1. H2O adsorbed on (111)-oriented rhodium after prior adsorption of 1.9 C₅H₅ groups per nm², 1.57 nm² cell: rev-vdW-DF2 longest O-H bond length in the adsorbate 0.99 Å